Simulation summary

the reaction Ru(C6H6)* → Ru(cyclo[CCHCHCHCHCH])* + H* on Ru(10-15) was studied in rev-vdW-DF2 (remark: this method puts whole depositions too far uphill), where its reaction energy for separately adsorbed reactants and products equals 0.02 eV. The reaction HfCp(OMe)3 → C8H13HfO3* + H* (by C-H scission; HfCp(OMe)3 = (cyclopentadienyl)trimethoxohafnium) on pristine Mo(110) (cell footprint 1.12 nm²) was studied in RPBE//r²SCAN+rVV10 (remark: not checked against measurements), where its ΔE_r for forming the adsorbed products from the non-interacting reactants equals -0.15 eV. Within rev-vdW-DF2//r²SCAN+rVV10, the reaction O-H* + O-SiH3* → (O)2SiH2* + H2 (later ligand exchange; following O-H* + SiH3(NiPr2) → O-SiH3* + HNiPr2; the grafted Si is bonded to one O of the surface) on amorphous SiO2 surface bearing 4.1 OH groups per nm² (cell cross-section 1.45 nm² parallel to the surface) (remark: not checked against measurements; one patch of a glass that a learned potential made) is found to have a reaction energy to the separated products of -0.65 eV, a reaction energy to the adsorbed products, before desorption of -0.71 eV and a product desorption energy of 0.06 eV.